{"formula": "bare (-111) surface of monoclinic HfO2", "case": "surface Hf atom (bonded to 6 O, and to S of the adsorbate; 1.1 Å below the adsorbate-free surface's top heavy atom) beside intact adsorbed MeSH, coverage 0.76 per nm²", "xc": "PBEsol ΔSCF on r2SCAN+rVV10 geometries", "remark": "its lab check passed, but had no case like this; its calibration, in a metal, may not carry over; at best metastable, as a reacted form is lower; less sure for a transition metal in a compound", "Hf 4f7/2 BE (vs. E_vac of the adsorbate-free surface, one-point calibration to experiment) [eV]": 21.38}
{"formula": "a C vacancy near the interface of Al2O3 on 4H-SiC(0001)", "case": "1.4 Å into the 4H-SiC from interface 1, the Si face, (0001), of 4H-SiC against Al2O3, at a site bonded to 4 Si", "xc": "HSE06", "remark": "one site in one model", "net magnetic moment (spin only) in charge state -1 [Bohr magnetons]": 1, "smallest Si-Si interatomic distance across the vacant site (charge state -1) [angstrom]": 2.51, "Hirshfeld spin on the main spin-bearing atom, Si, q = -1 [Bohr magnetons]": 0.19}
{"formula": "third first-order saddle point in the H2O2-driven aqueous oxidation of the Ge-Si bond of the SiGe cluster model Ge(SiH3)(OH)2-SiH3", "case": "no further explicit waters, etchant at 1 mol/L, multistep oxidation; at this point: Ge-Si breaks", "xc": "B3LYP-D4/C-PCM", "length of the Ge–Si bond to the leaving group [angstrom]": 2.556, "imag. freq. (abs. value) [1/cm]": 152}
{"formula": "EtOH adsorbed on bare amorphous Al2O3", "case": "coverage 0.90 per nm², intact", "xc": "RPBE-D3//r2SCAN+rVV10", "remark": "not checked against measurements; one small patch, and a learned potential made the glass; at best metastable, as a reacted form is lower in r2SCAN+rVV10", "binding energy to the surface (negative if bound) [eV]": -1.35}
{"formula": "the gas-phase dissociation Ru(CO)(tBu-dad) → Ru(CO) + tBu-dad", "case": "tBu-dad: 1,4-di-tert-butyl-1,4-diazabutadiene", "xc": "ωB97M-V//ωB97X-D3(BJ)", "remark": "not checked against measurements; far from the other functionals; a ground state's spin is unsure", "ΔE_diss(0 K) [eV]": 2.45}
{"formula": "Mo-site Ni paired with a neighbouring S vacancy in free-standing ML 2H-MoS2", "xc": "HSE06", "remark": "such sites, shapes and spins missed their lab check", "net magnetic moment from spin at q = +1 [Bohr magnetons]": 1, "distance from Ni to the nearest S atom, charge state q = +1 [angstrom]": 2.21, "QB(Ni) at q = +1 [e]": 0.50, "net magnetic moment from spin at q = 0 [Bohr magnetons]": 0.0, "distance from Ni to the nearest S atom, charge state q = 0 [angstrom]": 2.20, "QB(Ni) at q = 0 [e]": 0.52}
{"formula": "amorphous indium gallium zinc oxide with an atomic ratio of In:Ga:Zn = 2:1:3", "case": "O atom (bonded to 1 In and 3 Zn; 2.95 Å from the defect) at an O vacancy holding one H (charge +1; as H on metal; the missing O was bonded to 4 In; nearest metals In at 2.1 Å, In at 2.2 Å, In at 2.4 Å, In at 2.7 Å and Zn at 3.0 Å)", "xc": "LAK on r2SCAN geometries", "remark": "such values missed their lab check; a learned potential made the glass", "¹⁷O QCC (C_Q) [MHz]": 1.79}
{"formula": "4H-SiC(0001), with one H on each top Si atom, after replacing 6.1 H per nm² by I", "case": "reaction H(surface) + HI(g) → I(surface) + H2(g), 0.98 nm² cell", "xc": "(RPA+rSE)@PBEsol//r2SCAN+rVV10", "remark": "r2SCAN+rVV10 missed its lab check on metals; on the hexagonally stacked one of this polytype's two terraces", "average reaction energy from zero to this coverage [eV]": -0.52}
{"formula": "the reaction RuF5* → RuF4* + F* on Al-terminated RuAl(100) precovered with 22.3 Ru per nm²", "case": "1.07 nm² cell", "xc": "r2SCAN+rVV10//rev-vdW-DF2", "remark": "the same calculation in rev-vdW-DF2 missed its lab check on clean surfaces' barriers; the layer has a lower arrangement that the search missed; may include the slab's own magnetism; counts from the reactant's rearranged layer; the layer is metastable; further bonds break past the saddle", "transition-state energy referenced to the vapor-phase reactant [eV]": -5.52, "ΔEa,app (covered − clean), with gas-phase reference states [eV]": 2.97}
{"formula": "copper(I) oxide (Cu2O)", "sg": "Pn-3m, no. 224", "case": "Cu-site Pb (Pb_Cu)", "xc": "r2SCAN", "remark": "this charge state isn't settled", "shortest Pb–O separation, defect charge 0 [angstrom]": 2.40, "off-centre displacement of the Pb atom at charge 0 [angstrom]": 0.02}
{"formula": "cubic gallium(III) phosphide", "case": "Co diffusing interstitially, path: the lowest for long-range travel, charge +1", "xc": "r2SCAN", "remark": "a rival form or path lies close; not checked against measurements", "minimum eigenvalue of ΔPij = Pij(saddle) − ⟨Pij(ground state)⟩, averaged over orientations, P being the elastic dipole tensor (positive for expansion) [eV]": 1.9, "ΔP2 (ΔP1 ≤ ΔP2 ≤ ΔP3), principal values of the saddle-point elastic dipole minus the orientation-averaged ground-state dipole, positive = expansive [eV]": 2.8, "largest eigenvalue of ΔPij = Pij(saddle) − ⟨Pij(ground state)⟩ averaged over orientations (positive for lattice expansion) [eV]": 3.5}
{"formula": "wurtzite aluminum nitride", "sg": "P63mc, no. 186", "case": "Al-site B neighboring Al-site Y (B_Al–Y_Al), charge +1, spin 1/2, about Cs symmetry, nucleus: Al with 4 N at 1.87 to 1.89 Å, 4.61 Å from the atom with the most spin, mean of 2 alike", "xc": "DD-PBE0 on HSE06 geometries", "²⁷Al quadrupolar coupling constant [MHz]": -1.48, "spin density integrated over the atom's Voronoi cell [electrons]": 0.004}